DFT results

Calculations on H replacing Te (H_{Te}) in 2H-MoTe2 with HSE06 yield a closest hydrogen–molybdenum distance, charge state +1 of 2.09 Å, a displacement of H from the lattice site in charge state +1 of 0.91 Å, a closest hydrogen–molybdenum distance, charge state 0 of 1.91 Å, a displacement of H from the lattice site in charge state 0 of 1.06 Å, a closest hydrogen–molybdenum distance, charge state -1 of 1.95 Å and a displacement of H from the lattice site in charge state -1 of 1.04 Å. With DD-RSH-CAM, we obtain for H on S's site in 3R-MoS2 in R3m (on the 3a site with 3 Mo neighbours at a mean 2.40 Å) a closest hydrogen–molybdenum distance, charge state +1 of 2.05 Å, a displacement of H from the lattice site in charge state +1 of 0.55 Å, a closest hydrogen–molybdenum distance, charge state 0 of 2.03 Å and a displacement of H from the lattice site in charge state 0 of 0.61 Å. Calculations on H replacing Se (H_{Se}) in 2H-MoSe2 in P63/mmc, hexagonal with HSE06 (remark: this charge state isn't settled) yield a closest hydrogen–molybdenum distance, charge state -2 of 1.97 Å and a displacement of H from the lattice site in charge state -2 of 0.77 Å.